Calculated properties

According to DFT-PBEsol, an isolated sheet of MoSeTe (remark: doubtful) has a valence band maximum below the vacuum level of 4.85 eV.

According to DFT-PBEsol, lead hafnium oxide [#99] (on the lattice of PbTiO3) (remark: without LO-TO splitting) has a highest optical phonon frequency at Γ of 737 cm-1.

According to MACE-MPA-0 (machine-learned potential), cubic argentous oxide has a GH of 3.51 GPa, a Hill Young's modulus EH of 10.33 GPa, an elastic constant C11 of 65.06 GPa, an elastic constant C12 of 58.58 GPa, an elastic constant C44 of 3.70 GPa and an isotropic Poisson ratio (VRH) of 0.472.

At the MACE-MPA-0+D3(BJ) (machine-learned potential) level, SnCdGe2O7 [#5] (-1.6% biaxial strain in the (001) plane) shows a strain energy Es of 3.191 meV/atom and an avg. in-plane stress (+ = tension) of -2.471 GPa.

At the DFT-PBEsol level, V3HfO8 [#47] shows a calculated density of 6.106 g/cm3, an average nearest-neighbor distance of 1.929 Å, a lattice parameter along the a axis of 2.945 Å, a b lattice parameter of 6.502 Å, a unit-cell edge length c of 6.524 Å and an average distance from the Hf site to its 6 nearest neighbors of 2.023 Å.

At the PET-OMat-S (machine-learned potential) level, Ga7P3Sb4 [#160] (+2% uniaxial strain along [0001], other dimensions held) shows a strain energy Es of 3.416 meV/atom and a stress along the uniaxial loading direction (positive for tension) of 2.094 GPa.

At the DFT-PBE level, CrFeCo6Si8 [R3] shows a magnetic moment of 0.16 μ_B/atom.

According to PBE+U, MnZnO2 [Pmc21] has a maximum site-projected spin moment of 4.484 μ_B.

According to GW (G0W0 from PBE), AsSbSe2Te [R3m] has a theoretical band-gap energy of 0.46 eV.

At the DFT (LDA) level, Li2NaF3 [#10] (-1% biaxial strain in the (010) plane) shows a theoretical smallest valence-to-conduction band gap at the same k-point of 7.434 eV.

At the DFT-PBE level, barium calcium tungsten oxide [#87] (+1.2% biaxial strain in the (110) plane) (remark: doubtful) shows a directionally averaged hole effective mass (harmonic mean) of 5.804 mₑ.

At the DFT (r2SCAN) level, Ti3CN2 [#71] (+1.2% biaxial strain in the (010) plane) shows a lattice parameter along the a axis of 3.053 Å, a b lattice parameter of 4.240 Å, a unit-cell edge length c of 9.186 Å, a calculated density of 5.127 g/cm3, an average nearest-neighbor distance of 2.120 Å and a minimum first-shell distance around C of 2.120 Å.

According to DFT (LDA), Al2RhCu [#123] has a theoretical band-gap energy of 0.00 eV.

According to RPBE, ZrTaTi6Si8 [Pmm2] (at 12 GPa) has a DOS near EF (about ±0.4 eV) of 0.551 states/eV per atom.

According to PET-OMat-S (machine-learned potential), AgPtW6 [#200] has a lowest zone-centre optic mode frequency (negative when imaginary) of 62.19 cm-1.

According to DFT-PBEsol, Ga3InSc2N6 [#6] has a minimum first-shell distance around Sc of 2.182 Å and a longest Sc–X distance (X = first-shell neighbor) of 2.278 Å.

According to DFT-PBE, Pb2SeTe [R-3m] has a calculated density of 7.904 g/cm3, an average nearest-neighbor distance of 3.162 Å, a lattice parameter along the a axis of 4.518 Å, a unit-cell edge length c of 22.14 Å and an average distance from the Pb site to its 6 nearest neighbors of 3.196 Å.

According to AM05, KTlCr2F6 [Fm-3m] (+3% biaxial strain in the (001) plane) has a cell volume per atom of 15.0 Å3/atom.

At the MS2 level, CsKCl2 [R-3m] (+1% biaxial strain in the (0001) plane) shows a strain energy Es of 0.219 meV/atom and an avg. in-plane stress (+ = tension) of 0.201 GPa.

According to DFT-PBEsol, Zr2InC MAX phase [P63/mmc] (+1% biaxial strain in the (0001) plane) (remark: doubtful: the average over energy may be far from the value at the Fermi level itself, and can even change the other way) has a DOS near EF (about ±0.2 eV) of 0.289 states/eV per atom.

According to rVV10, ordered Sn0.25Ge0.75S0.5Se0.5 [#6] has a minimum first-shell distance around Sn of 2.691 Å and a longest Sn–X distance (X = first-shell neighbor) of 2.851 Å.

At the DFT (LDA) level, ordered InP0.25As0.75 [#25] (+3.6% biaxial strain in the (001) plane) shows a lowest zone-centre optic mode frequency (negative when imaginary) of 51.51 cm-1.

At the PET-MAD-S 1.6 (machine-learned potential) level, TlY2P3 [#187] shows a cell volume per atom of 23.6 Å3/atom.

At the GW (G0W0 from PBEsol) level, rock-salt NaCl [Fm-3m] (+1% uniaxial strain along [001]) shows a theoretical smallest valence-to-conduction band gap at the same k-point of 7.964 eV. When unstrained NaCl (cubic, Fm-3m) is measured, the band gap is 8.8 eV.

According to PET-OMAD-S (machine-learned potential), a sheet of GeSe (+3% biaxial strain in its plane) has a lowest zone-centre optic mode frequency (negative when imaginary) of 73.83 cm-1.

At the DFT-PBEsol level, AlVHf3Si3 [#6] (+3.6% uniaxial strain along [010]) shows a cell volume per atom of 16.5 Å3/atom.

At the DFT (r2SCAN) level, ordered Cd0.5Hg0.5Se [#156] (-0.5% biaxial strain in the (0001) plane) (remark: doubtful: the gap is so narrow that the bands may be crossed or inverted) shows a theoretical smallest valence-to-conduction band gap at the same k-point of 0.095 eV.

At the mBJ level, ordered Sn0.75Si0.25O2 [#3] (on the lattice of Sn3GeO8) shows a theoretical smallest valence-to-conduction band gap at the same k-point of 2.640 eV.

At the DFT (r2SCAN) level, Al2Fe2ScO7 [#15] shows a maximum site-projected spin moment of 3.870 μ_B.

According to DFT (r2SCAN), Ta5WN3 [Cm] has a lattice parameter along the a axis of 5.263 Å, a b lattice parameter of 9.111 Å, a unit-cell edge length c of 4.936 Å, a calculated density of 15.86 g/cm3, an average nearest-neighbor distance of 2.126 Å and a cell angle beta (conventional cell) of 90.35 deg.

At the DFT-PBEsol level, Hf3GeO8 [#25] (at 12 GPa) shows a lattice parameter along the a axis of 3.443 Å, a b lattice parameter of 6.900 Å, a unit-cell edge length c of 5.102 Å, a calculated density of 10.09 g/cm3, an average nearest-neighbor distance of 1.939 Å and a minimum first-shell distance around Ge of 1.835 Å.

At the GFN1-xTB (tight binding) level, ordered Sn0.5Ge0.5Si2N4 [#6] (remark: without LO-TO splitting) shows a highest optical phonon frequency at Γ of 939 cm-1.